DFT results

With DFT (r2SCAN), we obtain for the (310) face of Zr3Si (zirconium silicide) (space group P42/n) a surface energy σ of 1.96 J/m².
Calculations on the (11-20) face of BaGaGe (barium gallium germanide) (space group P63/mmc) with DFT (r2SCAN) yield an E_vac − EF of 3.23 eV.
With r2SCAN+rVV10, we obtain for BaZnBi2 (space group I4/mmm) a formation energy of -0.62 eV atom⁻¹.
With HSE06 with spin-orbit coupling where it matters, over all directions, we obtain for TaSbO4 (space group Pnna) an effective mass of electrons of 1.63 m0.
Calculations on SnIrSe (tin iridium selenide) (space group P21/c) with r2SCANh yield a calculated Eg of 0.99 eV.
With hybrid DFT (HSE06), we obtain for AgCdGaTe3 (space group I-42d) a calculated smallest valence-to-conduction band separation at the same k-point of 1.21 eV and a bandgap calculated with spin–orbit coupling (SOC) of 0.97 eV.
Calculations on a neutral Ni vacancy in Fe3Ni3Pt2 (space group Pmmm) with r2SCAN with the RPA's correction yield a Ni vacancy formation energy with RPA correction of 1.95 eV.
Calculations on zirconium at the tantalum position in Ta9VO25 (tantalum vanadium oxide) (space group I-4) with r2SCAN, against HSE06's band edges yield a donor ionization energy of 3.06 eV, an energy separation between the deepest defect level and the nearest band edge of 0.99 eV and an acceptor level above the VBM of 0.99 eV.
With DFT (r2SCAN), we obtain for ZrTa3C4 (zirconium tantalum carbide) (space group I4/mmm) a net magnetic moment μ of 0.00 Bohr magnetons per atom.
Calculations on PtSb15Si16Te48 (space group P1) with r2SCAN+rVV10 yield a net magnetic moment μ of 0.00 Bohr magnetons per atom.
With DFT (r2SCAN), we obtain for the (201) face of Sc3S4 (scandium sulfide) (space group C2/m) a surface energy σ of 0.59 J/m².
With RPBE, we obtain for the (10-10) face of Yb3Ge5 (ytterbium germanide) (space group P-62m) an adsorption energy of intact N2 (RPBE) of -0.20 eV.